DFT results

Ag6Eu2Si6Sr in #69 by PBEsol => formation energy -0.4 eV per atom